First-principles data

Formula, Symmetry, System, Theory, Result
tungsten molybdenum nitride (W5Mo2N7), "P-6m2, No. 187", -, MS2, electronic DOS in a window of about ±0.4 eV centered on the Fermi energy 0.528 states/eV per atom
Ta3Nb4VN8, Cm, -2.4% biaxial strain in the (001) plane, r2SCAN, longest Ta–neighbour distance in the first coordination sphere 2.263 angstrom; lattice strain Δd/d0 of the (001) planes 1.061 %